Relaxed structures from a DFT study of interstitial H near the interface of amorphous La2O3 on amorphous SiO2

They can include metastable forms and reference structures, such as a clean host or a free molecule. Learned potentials proposed many of the starting structures, and made any amorphous part.

A periodic cell (HLa72O248Si70, net moment 1 μB), relaxed in HSE06:
391
Lattice="11 11 0 -11 11 0 0 0 26.0342" pbc="T T T"
Si 1.345 3.88 0.069
La -6.111 10.429 0.103
La 4.888 10.433 0.105
Si 1.352 14.874 0.067
O -5.324 8.099 0.265
O 5.668 8.102 0.274
O 0.964 8.172 0.327
O 0.966 19.167 0.326
La -9.678 11.871 0.475
La 1.321 11.865 0.476
O -3.602 10.803 0.601
O 7.401 10.804 0.601
La -2.3 3.004 0.78
O -1.039 11.406 0.842
O 9.964 11.407 0.844
La -2.299 14 0.779
O 0.092 3.253 0.874
O 2.703 3.342 0.851
La -0.685 6.452 0.907
O 0.096 14.245 0.866
O 2.709 14.342 0.853
La -0.685 17.446 0.902
O -7.998 10.476 1.109
O 3.002 10.473 1.112
La 2.799 7 1.392
La 2.799 17.989 1.387
O -4.91 14.286 1.555
O 6.1 14.286 1.551
O -2.21 4.953 2.203
O -2.21 15.947 2.198
O -1.515 8.218 2.541
La -3.753 8.986 2.499
La 7.25 8.985 2.498
O -5.632 10.57 2.459
O 5.37 10.573 2.46
O -1.517 19.205 2.534
O 0.903 6.122 2.586
O 0.903 17.113 2.58
La -4.526 5.322 2.807
La -4.526 16.322 2.806
O 4.104 5.698 2.928
O -9.708 11.936 2.942
O 1.29 11.933 2.943
O -2.412 13.044 2.854
O 8.593 13.047 2.855
O 4.104 16.694 2.926
La 2.723 3.817 3.339
La -0.942 11.058 3.301
La 10.061 11.063 3.301
La 2.724 14.812 3.341
O -8.233 8.274 3.371
O 2.769 8.281 3.377
La -4.664 12.54 3.415
La 6.341 12.541 3.415
La -7.901 10.582 3.479
La 3.105 10.589 3.482
O -4.629 7.488 4.033
O 6.372 7.489 4.033
O -6.912 13.243 4.117
O 4.09 13.236 4.111
La -1.402 3.885 4.228
La 0.158 7.55 4.207
La -1.402 14.884 4.226
La 0.161 18.547 4.199
O -3.067 10.229 4.365
O 7.938 10.229 4.364
O -4.029 4.099 4.572
O -4.029 15.102 4.572
O 0.367 9.807 4.836
O 0.376 20.805 4.826
O 0.983 3.651 4.871
La -7.007 7.106 4.947
La 3.994 7.109 4.949
O 0.981 14.647 4.872
O -0.893 1.635 5.055
O -0.899 12.634 5.053
O 3.553 4.899 5.608
O -1.002 5.776 5.633
O 3.554 15.895 5.605
O -1.002 16.774 5.631
O -4.634 12.456 5.725
O 6.369 12.456 5.726
La 1.232 1.524 5.783
La 1.224 12.52 5.786
O -8.01 10.734 5.985
O 2.987 10.734 5.988
O 1.779 7.327 6.059
La -3.665 8.541 6.09
La 7.337 8.541 6.089
O 1.779 18.324 6.055
La -5.674 14.468 6.168
La 5.327 14.466 6.17
La -2.541 11.971 6.496
La 8.462 11.971 6.498
La 1.412 5.116 6.758
La 1.411 16.114 6.757
O -5.812 8.177 6.858
O 5.189 8.178 6.859
La 1.323 9.421 7.014
La 1.323 20.42 7.008
O -2.289 3.077 7.58
O -3.689 10.294 7.64
O 7.313 10.294 7.639
O -2.291 14.075 7.579
O 1.434 2.763 7.741
La -2.226 5.58 7.746
La -6.186 10.548 7.709
La 4.816 10.547 7.711
O -0.459 10.973 7.666
O 10.539 10.962 7.662
O 1.433 13.762 7.741
La -2.226 16.578 7.744
O -2.272 7.868 7.808
O -2.274 18.865 7.809
O -4.746 4.934 8.064
O -4.747 15.933 8.065
O -6.025 13.023 8.271
O 4.976 13.024 8.271
O -0.11 5.248 8.603
O -0.111 16.246 8.601
O -8.233 9.914 8.67
O 2.769 9.915 8.673
O 2.891 5.412 8.836
O 2.891 16.41 8.834
La -6.181 6.787 9.039
La 4.821 6.788 9.039
La -1.735 9.735 9.15
La 9.265 9.731 9.149
La -0.476 2.879 9.232
La -4.013 13.947 9.243
La -0.476 13.876 9.23
La 6.988 13.947 9.243
La -7.867 13.957 9.366
La 3.133 13.955 9.365
O -5.853 9.146 9.813
O 5.149 9.146 9.814
O -2.129 12.354 10.017
O 8.872 12.355 10.016
O -2.435 4.493 10.128
O -2.435 15.491 10.127
La 1.161 6.108 10.43
La 1.16 17.106 10.429
O 0.024 8.475 10.488
O 0.024 19.473 10.489
O 1.143 3.697 10.736
O 1.142 14.695 10.734
La -8.106 9.838 10.879
La 2.895 9.839 10.882
O -8.361 12.235 10.905
O 2.64 12.235 10.905
O -4.875 6.574 11.093
O 6.125 6.574 11.095
O 3.189 7.274 11.118
O 3.189 18.273 11.116
O -2.532 9.815 11.408
O 8.468 9.815 11.409
O -6.843 14.806 11.508
O 4.158 14.806 11.506
O -4.492 13.401 11.552
O 6.509 13.4 11.551
La -4.634 8.843 11.68
La 6.366 8.842 11.682
La -2.982 5.339 12.105
La -2.983 16.338 12.104
La -2.483 12.144 12.194
La 8.518 12.144 12.193
O -6.139 10.54 12.433
O 4.861 10.54 12.434
Si -5.628 14.172 12.394
Si 5.373 14.172 12.392
La 1.995 2.601 12.562
O -0.317 6.256 12.642
La -0.737 8.736 12.627
La 1.994 13.6 12.562
O -0.317 17.255 12.641
La -0.737 19.735 12.628
La 4.247 6.094 12.764
La 4.246 17.094 12.762
O 0.015 1.476 12.988
O -9.456 9.692 13.037
O 1.543 9.693 13.037
O 0.014 12.476 12.989
O -2.173 3.37 13.227
O 1.964 5.054 13.214
O -2.174 14.369 13.228
O -5.006 15.444 13.163
O 5.994 15.444 13.162
O 1.964 16.053 13.213
O -2.814 7.58 13.351
O -6.398 13.088 13.379
O 4.603 13.088 13.379
O -2.814 18.577 13.351
Si -6.265 11.485 13.709
Si 4.735 11.485 13.709
Si 0.583 5.619 13.83
Si 0.583 16.618 13.83
O -5.313 7.683 13.87
O 5.688 7.682 13.872
O -1.497 10.698 13.967
O 9.504 10.698 13.966
Si -0.405 0.789 14.405
Si -0.406 11.79 14.406
Si -8.962 10.193 14.475
Si 2.038 10.194 14.475
O -7.681 11.203 14.453
O 3.318 11.205 14.452
Si -3.867 7.735 14.583
Si 7.134 7.734 14.583
O -4.922 11.344 14.638
O 6.076 11.344 14.639
Si -1.545 3.491 14.698
O -0.242 4.479 14.655
Si -1.546 14.49 14.699
O -0.242 15.478 14.655
O 0.953 6.818 14.922
O 0.952 17.817 14.922
O -10.138 11.091 15.179
O 0.861 11.092 15.179
O -1.06 2.039 15.267
O -8.497 8.891 15.339
O 2.504 8.893 15.339
O -1.062 13.039 15.268
O 3.533 6.36 15.418
O -3.654 9.149 15.367
O 7.349 9.148 15.364
O 3.532 17.358 15.415
O -2.704 4.109 15.674
O -3.57 6.594 15.704
Si 2.232 7.363 15.739
O -2.704 15.109 15.675
O -3.569 17.594 15.706
Si 2.231 18.361 15.739
Si -4.292 10.52 15.894
Si 6.707 10.517 15.893
O -5.335 15.773 16.191
O 5.665 15.771 16.185
Si -3.737 5.142 16.365
Si -3.735 16.143 16.369
Si 4.251 5.426 16.597
Si 4.252 16.425 16.593
O -3.178 11.401 16.675
O 7.818 11.398 16.677
O -5.516 10.229 16.909
O 5.481 10.219 16.905
O 3.136 4.308 16.962
O 3.139 15.308 16.963
O 2.098 7.344 17.354
O 2.101 18.341 17.354
O 0.994 2.883 17.732
O 0.994 13.889 17.732
O 4.489 6.422 17.848
O 4.495 17.423 17.842
O -3.371 5.158 17.959
Si 8.304 12.15 18.017
Si -2.693 12.152 18.015
O -3.365 16.159 17.961
O -1.088 1.333 18.109
O -1.085 12.334 18.108
Si 2.4 3.536 18.177
O -3.403 13.596 18.177
O 7.593 13.594 18.176
Si 2.401 14.537 18.178
Si 3.342 7.435 18.404
Si 5.203 9.875 18.449
Si 3.347 18.434 18.4
O -7.074 8.914 18.528
O 3.925 8.913 18.534
Si -5.797 9.879 18.451
O -7.577 13.376 18.626
O 3.422 13.375 18.626
Si -0.224 2.544 18.75
Si -0.22 13.543 18.752
O -1.21 3.827 18.901
Si -2.829 3.94 18.88
O -1.208 14.823 18.914
Si -2.827 14.941 18.884
O -4.47 9.161 19.082
O 6.531 9.158 19.079
O -6.155 11.233 19.261
O 4.852 11.233 19.254
O -3.124 11.348 19.335
O 7.874 11.346 19.337
O 1.979 4.536 19.389
O 1.986 15.538 19.391
O 2.871 6.937 19.838
Si -7.223 12.31 19.783
Si 3.785 12.309 19.781
O 2.885 17.936 19.837
Si -3.382 9.929 20.015
Si 7.617 9.925 20.014
O 0.384 2.168 20.213
O -1.941 9.22 20.245
O 9.059 9.217 20.244
O 0.398 13.159 20.208
O -8.558 11.542 20.27
O 2.456 11.534 20.271
O -3.332 4.057 20.41
O -3.338 15.06 20.412
Si 2.515 5.535 20.538
Si 2.525 16.536 20.539
O -6.592 13.173 21.001
O 4.421 13.174 20.996
O 3.846 4.823 21.101
Si -9.882 12.011 21.088
Si 1.131 12.003 21.087
O 3.853 15.822 21.105
O 0.335 8.21 21.21
O 0.071 10.801 21.178
O 0.337 19.214 21.207
O 0.062 21.806 21.179
Si -0.73 9.417 21.328
Si -0.732 20.417 21.327
O -4.146 10.175 21.407
O 6.853 10.167 21.407
O 1.495 5.942 21.738
O 1.507 16.95 21.737
Si -6.594 14.533 21.868
Si 4.418 14.53 21.868
Si -3.521 3.825 21.991
Si -3.533 14.831 21.993
O 2.87 8.105 22.238
O 2.87 19.119 22.235
Si 1.349 7.493 22.253
Si 1.353 18.5 22.251
O -5.111 14.867 22.352
O 5.901 14.87 22.352
O -9.347 12.545 22.522
O 1.669 12.534 22.521
O -2.976 13.387 22.511
O 8.031 13.378 22.505
H -0.287 14.88 22.515
O -2.837 5.016 22.819
O -1.441 9.421 22.765
O -2.867 16.033 22.82
O -1.442 20.416 22.765
Si -4.684 10.108 22.893
Si 6.317 10.102 22.893
O -6.236 9.706 23.073
O 4.764 9.699 23.072
O -7.477 14.318 23.208
O 3.539 14.308 23.208
Si -7.123 8.396 23.447
Si 3.877 8.389 23.449
O -4.608 11.56 23.595
O 6.396 11.554 23.594
O -3.824 9.035 23.734
O 7.177 9.029 23.736
O -6.102 7.21 23.814
O 4.9 7.207 23.821
O 0.843 7.781 23.755
Si -8.531 13.183 23.778
Si 2.484 13.171 23.778
O 0.846 18.784 23.753
Si -2.244 8.716 23.947
Si -3.445 12.671 23.901
Si 7.56 12.666 23.897
Si -2.243 19.713 23.95
O -2.001 7.142 24.021
O -1.997 18.14 24.03
Si -2.692 5.691 24.28
Si -2.698 16.694 24.285
O -2.209 11.883 24.611
O 8.796 11.88 24.61
O 1.37 2.98 24.681
O 1.386 13.969 24.682
O -7.948 8.708 24.819
O 3.051 8.706 24.819
O -10.044 10.341 24.777
O 0.958 10.342 24.773
O -7.631 12.326 24.806
O 3.383 12.317 24.809
O -4.033 13.721 24.939
O 6.972 13.72 24.933
O -4.137 5.983 24.988
Si 1.348 8.83 24.954
O -4.132 16.993 25.009
Si 1.349 19.83 24.956
O -1.805 4.913 25.33
Si -5.489 6.837 25.296
Si 5.508 6.839 25.306
O -1.807 15.904 25.322
O -1.823 9.323 25.377
O 9.178 9.324 25.378
La -6.152 14.492 25.744
La 4.857 14.492 25.742
O 1.35 5.454 25.942
Si -2.173 10.835 25.902
Si 8.831 10.836 25.902
O 1.352 16.447 25.935
O 4.533 5.769 26.009
O 4.536 16.769 26.004

A periodic cell (HLa72O248Si70, charge -1), relaxed in HSE06:
391
Lattice="11 11 0 -11 11 0 0 0 26.0342" pbc="T T T"
Si 1.412 3.93 0.021
La -6.069 10.448 0.088
O 3.991 12.356 0.098
O -5.264 8.15 0.244
Si 1.277 14.893 0.204
O 0.916 8.177 0.266
La 5.018 10.402 0.299
O 5.929 7.951 0.366
La -9.62 11.917 0.448
O 1.075 19.106 0.351
O -3.487 10.842 0.586
La 1.63 11.731 0.556
La -2.327 13.967 0.737
O 0.167 3.315 0.847
O 2.76 3.365 0.8
O 7.502 10.836 0.763
O -0.898 11.398 0.789
O 10.034 11.473 0.849
La -0.773 17.502 0.823
La -2.213 3.051 0.86
La -0.586 6.428 0.92
O 2.693 14.767 1.012
O -7.964 10.491 1.058
O 0.092 14.211 1.059
O 3.033 9.95 1.254
La 2.858 7.301 1.415
La 2.74 17.647 1.355
O -4.944 14.292 1.526
O 6.27 14.345 1.701
O -2.246 15.994 2.072
O -2.069 4.972 2.289
O -5.616 10.626 2.433
La 7.383 8.927 2.549
La -3.702 9.081 2.471
O -1.408 19.205 2.531
O 1.027 6.21 2.572
O -1.449 8.332 2.595
O 5.459 10.462 2.64
O 0.726 16.884 2.594
La -4.374 5.417 2.827
O -2.434 13.049 2.818
La -4.529 16.352 2.787
O 4.138 5.868 2.922
O -9.65 11.91 2.858
O 1.459 11.889 2.939
O 8.736 13.084 2.951
O 4.245 16.67 2.974
La 2.684 4.076 3.231
La -0.874 11.072 3.239
La 10.171 11.108 3.331
O 2.689 19.084 3.289
La -7.967 10.405 3.391
La 6.496 12.474 3.423
La -4.681 12.638 3.402
La 3.022 14.709 3.438
O 2.677 8.305 3.561
La 3.223 10.548 3.594
La -0.874 14.961 3.827
O -4.58 7.608 4.018
O 6.46 7.475 4.104
La 0.305 18.541 4.133
La 0.226 7.604 4.228
O 4.328 13.128 4.224
O -3.013 10.331 4.344
La -1.406 3.879 4.392
O 8.08 10.209 4.399
O -7.289 13.363 4.354
O -4.391 14.995 4.471
O -3.887 4.373 4.695
O 0.643 20.809 4.684
O 1 3.817 4.788
La -6.908 7.105 4.926
O 0.312 9.875 4.935
O -0.792 12.746 4.922
O 1.245 14.585 4.868
La 4.033 7.16 5.014
O -0.65 1.606 5.134
La 1.618 1.692 5.545
O -0.851 16.626 5.482
O 3.521 5.034 5.632
O 3.723 15.913 5.637
O -0.934 5.856 5.72
O -4.731 12.432 5.706
O 6.74 12.63 5.68
La 1.239 12.456 5.841
O -7.828 10.673 5.902
La -3.562 8.59 6.058
La 7.351 8.564 6.107
O 3.015 10.678 6.056
O 1.869 18.322 6.061
O 1.79 7.388 6.156
La -5.823 14.463 6.167
La 5.529 14.502 6.198
La -2.533 12.069 6.284
La 8.693 11.934 6.584
La 1.533 16.093 6.744
La 1.413 5.177 6.768
O -5.681 8.161 6.852
O 5.209 8.186 6.926
La 1.422 20.475 6.929
La 1.309 9.423 7.092
O -2.164 3.155 7.551
O 7.34 10.292 7.65
O -3.566 10.404 7.584
La -6.11 10.596 7.615
O -2.275 14.008 7.593
La -2.157 16.447 7.58
O 1.523 2.777 7.677
O 10.492 10.618 7.677
O -0.404 11.254 7.691
O 1.536 13.761 7.735
La -2.18 5.668 7.787
O -2.162 7.981 7.815
La 4.84 10.494 7.824
O -2.363 18.705 7.788
O -4.756 15.882 8.044
O -4.657 4.962 8.111
O -6.023 12.98 8.29
O 5.07 13.021 8.268
O -0.076 16.188 8.517
O -8.169 10.018 8.633
O -0.067 5.302 8.655
O 2.77 9.887 8.717
O 2.936 16.391 8.829
O 2.944 5.417 8.874
La -6.135 6.787 9.011
La 4.896 6.756 9.033
La -1.733 9.924 9.111
La -0.411 13.763 9.149
La -0.407 2.951 9.212
La 9.231 9.512 9.156
La -3.987 13.925 9.213
La 7.08 13.94 9.229
La -7.836 13.946 9.368
La 3.206 13.941 9.354
O -5.807 9.121 9.802
O 5.182 9.141 9.82
O 8.941 12.411 9.963
O -2.08 12.33 10.061
O -2.436 15.489 10.082
O -2.378 4.5 10.152
La 1.143 17.063 10.393
La 1.24 6.12 10.458
O 0.237 8.613 10.537
O -0.072 19.317 10.5
O 1.191 3.711 10.743
O 1.153 14.671 10.7
La -8.029 9.853 10.83
La 2.784 9.789 10.921
O -8.337 12.241 10.928
O 2.638 12.218 10.879
O -4.855 6.561 11.088
O 6.154 6.596 11.114
O 3.187 18.265 11.095
O 3.228 7.288 11.175
O -2.503 9.807 11.375
O 8.463 9.829 11.425
O -4.485 13.381 11.53
O 6.534 13.389 11.536
O -6.824 14.816 11.512
O 4.173 14.79 11.509
La -4.597 8.822 11.666
La 6.34 8.874 11.71
La -2.942 16.361 12.035
La -2.966 5.327 12.118
La 8.585 12.149 12.139
La -2.48 12.157 12.214
O -6.115 10.541 12.382
Si -5.599 14.175 12.377
Si 5.395 14.153 12.386
O 4.791 10.509 12.486
La 1.996 13.585 12.527
La 2.025 2.608 12.571
O -0.318 6.263 12.615
La -0.712 8.758 12.607
La -0.746 19.711 12.642
La 4.245 17.076 12.725
O -0.332 17.232 12.651
La 4.284 6.09 12.784
O 0.041 1.481 12.988
O -9.456 9.668 12.989
O 0.019 12.472 13.004
O 1.515 9.73 13.102
O -4.96 15.44 13.139
O 1.965 5.077 13.213
O -2.17 14.398 13.196
O 6.009 15.428 13.156
O 1.949 16.023 13.218
O -2.169 3.355 13.258
O -2.799 7.576 13.343
O -6.374 13.09 13.366
O 4.618 13.075 13.372
O -2.823 18.612 13.377
Si -6.266 11.48 13.658
Si 4.703 11.479 13.741
Si 0.576 5.637 13.813
Si 0.575 16.602 13.835
O -5.299 7.639 13.861
O 5.671 7.714 13.893
O -1.498 10.692 13.972
O 9.506 10.717 13.958
Si -0.388 0.788 14.4
Si -8.958 10.17 14.423
O -7.692 11.2 14.382
Si -0.423 11.797 14.417
Si 2.011 10.235 14.534
O 3.284 11.254 14.506
Si -3.855 7.705 14.573
Si 7.118 7.758 14.599
O -4.944 11.305 14.602
Si -1.523 3.484 14.718
O -0.242 4.503 14.652
O 6.027 11.325 14.689
Si -1.58 14.512 14.679
O -0.272 15.494 14.684
O 0.922 6.86 14.891
O 0.966 17.808 14.915
O -10.128 11.054 15.155
O 0.829 11.125 15.237
O -1.121 13.051 15.236
O -1.001 2.044 15.283
O -8.468 8.876 15.29
O 3.486 6.378 15.398
O 2.479 8.927 15.39
O -3.674 9.118 15.365
O 7.325 9.153 15.422
O 3.548 17.339 15.409
O -2.762 15.106 15.649
O -2.67 4.084 15.723
O -3.527 6.57 15.697
Si 2.193 7.386 15.731
O -3.61 17.597 15.703
Si 2.254 18.354 15.718
Si -4.348 10.478 15.866
Si 6.696 10.533 15.939
O -5.41 15.77 16.104
O 5.695 15.771 16.192
Si -3.813 16.135 16.317
Si -3.707 5.131 16.387
Si 4.192 5.421 16.56
O -3.266 11.383 16.648
Si 4.285 16.432 16.594
O 7.829 11.441 16.66
O 3.078 4.304 16.931
O -5.587 10.179 16.865
O 5.525 10.274 17.023
O 3.198 15.308 16.999
O 2.056 7.324 17.345
O 2.122 18.355 17.334
O 0.985 13.978 17.574
O 0.924 2.914 17.743
O 4.453 6.399 17.821
O 4.522 17.451 17.829
O -1.139 12.386 17.887
O -3.517 16.146 17.923
O -3.375 5.158 17.99
Si -2.737 12.154 17.95
Si 8.273 12.159 18.03
O -1.123 1.34 18.152
Si 2.351 3.538 18.159
O -3.484 13.574 18.16
O 7.556 13.598 18.218
Si 2.385 14.535 18.158
Si 3.315 7.423 18.376
Si -5.813 9.876 18.428
Si 3.352 18.428 18.401
O 3.894 8.9 18.488
Si 5.162 9.878 18.534
Si -0.293 13.617 18.5
O -7.078 8.907 18.584
O 3.323 13.313 18.63
O -7.64 13.356 18.582
O -1.274 14.898 18.645
Si -0.262 2.552 18.791
Si -2.888 14.945 18.8
Si -2.877 3.94 18.939
O -1.258 3.818 18.995
O -4.452 9.19 19.02
O 6.448 9.15 19.239
O -6.162 11.249 19.211
O -3.037 11.339 19.298
O 7.811 11.32 19.314
O 1.969 4.54 19.38
O 4.714 11.189 19.367
O 1.971 15.498 19.403
Si -7.248 12.307 19.744
O 2.862 6.945 19.819
Si 3.684 12.319 19.849
O 2.869 17.892 19.816
Si -3.346 9.921 19.962
O 0.242 13.216 19.962
Si 7.581 9.949 20.094
O 0.386 2.155 20.228
O -1.92 9.177 20.192
O 9.027 9.246 20.318
O -8.565 11.523 20.261
O 2.33 11.653 20.43
O -3.256 15.051 20.364
O -3.423 4.054 20.458
Si 2.504 5.546 20.522
Si 2.491 16.513 20.549
O -6.601 13.194 20.935
Si 0.899 12.18 20.994
O 4.38 13.202 21.011
O 3.84 4.845 21.082
O 0.452 8.345 21.148
O -0.085 10.923 21.129
Si -9.878 11.997 21.1
O 3.8 15.816 21.176
O 0.334 19.226 21.239
O 0.049 21.809 21.241
Si -0.72 9.451 21.276
O -4.104 10.165 21.354
Si -0.746 20.416 21.392
O 6.886 10.287 21.502
O 1.469 5.983 21.696
O 1.458 16.944 21.728
Si -6.571 14.545 21.814
Si 4.358 14.52 21.938
Si -3.489 14.828 21.941
Si -3.581 3.816 22.05
Si 1.399 7.545 22.204
O 2.957 8.054 22.24
O 2.887 19.071 22.224
O 1.157 13.044 22.342
O -5.075 14.874 22.256
Si 1.354 18.492 22.271
O 5.84 14.839 22.443
O -9.316 12.547 22.512
O -2.943 13.39 22.477
O 7.998 13.374 22.547
O -1.414 9.397 22.715
Si -4.643 10.082 22.842
O -2.828 16.041 22.762
O -1.44 20.358 22.835
O -2.88 5.006 22.86
O -6.198 9.682 22.984
Si 6.295 10.192 22.971
O 4.754 9.735 23.088
O 3.434 14.239 23.25
O -7.426 14.323 23.166
Si -7.086 8.387 23.417
Si 3.937 8.377 23.471
O -4.552 11.531 23.546
Si 2.172 13.233 23.592
O 0.848 7.835 23.684
O -3.786 9.011 23.685
O 6.329 11.64 23.686
O -6.06 7.215 23.81
O 7.169 9.147 23.834
Si -8.487 13.201 23.75
O 0.874 18.774 23.78
O 5.029 7.266 23.86
Si -2.207 8.701 23.91
H 2.755 11.93 23.881
Si -3.405 12.653 23.864
O -1.959 7.129 23.985
Si 8.723 8.731 24.037
Si 7.563 12.689 23.969
O -2.135 18.141 24.155
Si -2.672 5.701 24.31
Si -2.732 16.622 24.27
O 1.422 3.026 24.634
O 8.774 11.819 24.623
O -2.147 11.905 24.578
O 3.069 8.615 24.82
O -7.899 8.744 24.778
O -10.041 10.31 24.824
O 1.095 10.361 24.762
O -7.594 12.338 24.77
Si 1.376 8.821 24.916
O -4.028 13.688 24.897
O 1.449 13.844 24.902
O -4.085 6.036 25.043
O 7.082 13.775 25.018
O -4.211 16.755 24.965
Si 1.411 19.814 24.99
Si 5.567 6.786 25.346
Si -5.461 6.864 25.31
O -1.764 9.338 25.318
O -1.797 15.832 25.26
O -1.767 4.936 25.355
O 9.194 9.318 25.465
La -6.122 14.56 25.683
O 1.11 16.419 25.835
O 1.405 5.501 25.905
Si -2.06 10.851 25.87
La 4.915 14.394 25.901
O 4.475 5.819 26.015
Si 8.881 10.854 25.968
O 4.557 16.802 26.002
